Computed values

Calculations on a neutral missing nitrogen atom (next to 1 Nb and 3 Ta) in trigonal Ta₃NbC₂N₂ in P3m1 (32 atoms/cell) with mBEEF yield a mean density of states in a window of roughly ±0.4 eV centred on E_F of 0.468 states/eV per atom.
With HSE06, we obtain for a neutral palladium-on-hafnium antisite in tetragonal Hf₂Pd₉Sn in P4/mmm (24 atoms/cell) a mean density of states in a window of roughly ±0.4 eV centred on E_F of 0.284 states/eV per atom.